Simulation summary

| crystal | case | method | remark | result |
|---|---|---|---|---|
| dissociation of adsorbed WHBr into adsorbed WBr and H on W(110) | - | RPBE//rev-vdW-DF2 | this method puts whole depositions too far uphill | reaction energy for separately adsorbed reactants and products -0.05 eV |
| reaction Ti(cyclo[CCHCHCHCH])Cl3* → TiCl3* + cyclo[CCHCHCHCH]* on Si-terminated TiSi(210) (axes b < c < a) | - | r2SCAN+rVV10//rev-vdW-DF2 | this method puts whole depositions too far uphill; a bond is so stretched that an adsorbate may be little more than its pieces | reaction energy for separately adsorbed reactants and products -0.13 eV |
| GaAs (001) (clean, c(4x4) beta reconstruction) | reaction AsH3(g) → AsH2* + H* (dissociative adsorption) at the two atoms of one dimer (bare As and bare As), the dimer is the middle one of its block, 1.28 nm² cell | RPBE//r2SCAN+rVV10 | not checked against measurements; other bonds change too | energy change on going from the separated reactants to the product 1.32 eV |
| amorphous Al2O3 with 7.2 OH per nm² | reaction BuNH2* → BuNH2 at a full inhibitor layer of butylamine (bound by BuNH2 + OH* → C4H10N* + H2O; 3.6 per nm²), 1.11 nm² cell | ωB97M-V//r2SCAN+rVV10 | r2SCAN+rVV10 missed its lab check on layers' densities and losses; one patch of a glass that a learned potential made; the gaseous product is hardly bound there; the slab has a lower form | ΔEr (products adsorbed on the surface) 1.06 eV |
| Si(001)-(2×1)-H surface with SB steps (unrebonded) | reaction Cl(g) + H* → HCl(g) (abstraction by a radical) at a surface Si atom at a step's edge, 4.73 nm² cell | RPBE//r2SCAN+rVV10 | not checked against measurements; other bonds change too | overall reaction energy, from separated reactants to separated products -1.18 eV; product-complex energy relative to the separated reactants (products adsorbed, not yet desorbed) -1.14 eV; energy of desorption of the gaseous product -0.03 eV |
| elementary step TiBr4* + AlH3* → AlH3Br* + TiBr3* on the Al-terminated (110) surface of γ-TiAl | - | r2SCAN+rVV10//rev-vdW-DF2 | this method puts whole depositions too far uphill; a bond is so stretched that an adsorbate may be little more than its pieces; the energy of spin polarization is rev-vdW-DF2's; the slab's lower magnetic state isn't used | reaction energy for separately adsorbed reactants and products -0.29 eV |
| wurtzite-type CoO(0001) surface with a bridging OH coverage of 5.7 nm⁻² (model of the native oxide of Co) | reaction OH* + AcOH → OAc* + H2O (AcOH = acetic acid), 1.40 nm² cell | optB88-vdW//r2SCAN+rVV10 | not checked against measurements; this method nearly closes the oxide's gap | reaction energy from the separated reactants to the adsorbed products -1.18 eV; energy of the separated products relative to the separated reactants -0.93 eV; energy required to desorb the gaseous product 0.25 eV |
| TiN (100), bare | reaction toluidine → C7H8N* + H* (by C-H scission, on the surface's metal atoms; toluidine = p-toluidine), 1.16 nm² cell | RPBE//r2SCAN+rVV10 | not checked against measurements | energy of the adsorbed products relative to the separated reactants, with surface annealing 1.20 eV |
| the reaction CH3CH(CH3)NC(CH3)(O)NCH(CH3)CH3* → CH3CH(CH3)NC(CH3)(O)NC(CH3)CH3* + H* on Co(0001) | - | optB88-vdW//rev-vdW-DF2 | not checked against measurements | reaction energy for separately adsorbed reactants and products -0.30 eV |
| H loss from SiH4* to form SiH3* and H* on the Si-terminated (111) facet of C54-type TiSi2 already bearing 7.3 Cl adatoms per nm² | 1.36 nm² cell | rev-vdW-DF2 | not checked against measurements; the surface itself rearranges; the layer rearranges into a lower form than its reference; an adsorbed state may be short-lived; the layer has a lower arrangement that the search missed; may include a further rebuilding of the surface | reaction energy for separately adsorbed reactants and products -0.49 eV |
| elementary step SiI3N(C(CH3)(NCH3))(CH3)* → SiI3* + Me-amd* on NiSi(111) with mixed Ni/Si termination | Me-amd: N,N'-dimethylacetamidinate | RPBE//rev-vdW-DF2 | not checked against measurements; a lower, chelated state may have been missed | reaction energy for separately adsorbed reactants and products -2.08 eV |
| borophosphosilicate glass with three B and two P to 14 Si (modelled as Si28B6P4O75) | reaction P=O + NH3 → P(NH2)-OH of one molecule with one P=O bond, at one 1.45 Å bond picked for a low transition state, with the attacked P bonded to O at 1.45, O at 1.56, O at 1.57 and O at 1.58 Å, and the double bond's O to P at 1.45 Å, the 1st of 2 such | r2SCAN on r2SCAN+rVV10 geometries | the same calculation in r2SCAN+rVV10 missed its lab check on reaction energies; the glass is a bond-switching model | reaction energy relative to the gas-phase molecule and the pristine glass (negative = exothermic) 0.65 eV |